Computed values

interstitial H near the interface of GeO2 on Ge(110), 5.6 Å into the amorphous GeO2 from interface 2, bonded to 1 O at charge +1, bonded to 1 O at charge -1 / HSE06 hybrid DFT (remark: one site in one model; one charge is only metastable; its rebonding leaves an atom further out short of a bond; the H stays a proton, with its electrons on the stack's own atoms; this method missed its lab check) / energy of the +1/0 charge transition level above the valence-band maximum of germanium 0.81 eV / distance of the (+1/0) trap level below EC of Ge -0.15 eV / thermodynamic transition level ε(+1/0) relative to the valence band maximum of amorphous GeO₂ 4.12 eV / trap depth below the conduction band of amorphous GeO₂, +1/0 transition 1.07 eV